Calculated properties

Compound  Symmetry  Case  Theory  Remark  Result
tetragonal Ta4N3  I4/mmm, no. 139  Cu solute, ordered compound, chemical-potential bounds set by the pure elements or by vacancy formation energy reaching zero, other compounds ignored  DFT (r2SCAN)  this method missed its lab check  activation energy for Ta-vacancy-mediated diffusion at equilibrium under Ta-rich conditions, referenced to the most stable site 4.36 eV; equilibrium activation energy Q for diffusion via Ta vacancies in the N-rich limit, measured from its lowest-energy site 4.08 eV
trigonal Ta2N (ditantalum nitride)  P-31m, no. 162  Li solute, element-rich limits at μ_i = μ_i(pure element) or where a vacancy formation energy reaches zero, other compounds neglected  RPBE on r2SCAN geometries  the same calculation in r2SCAN missed its lab check  activation energy for Ta-vacancy-mediated diffusion at equilibrium under Ta-rich conditions, referenced to the most stable site 5.43 eV; equilibrium activation energy Q for diffusion via Ta vacancies in the N-rich limit, measured from its lowest-energy site 4.26 eV
hexagonal TaSi2 (tantalum disilicide)  P6_222, no. 180  Pt solute, element-rich limits at μ_i = μ_i(pure element) or where a vacancy formation energy reaches zero, other compounds neglected  optB86b-vdW on r2SCAN geometries  the same calculation in r2SCAN missed its lab check; this route is in doubt  activation energy for Ta-vacancy-mediated diffusion at equilibrium under Ta-rich conditions, referenced to the most stable site 10.37 eV; equilibrium activation energy Q for diffusion via Ta vacancies in the Si-rich limit, measured from its lowest-energy site 6.97 eV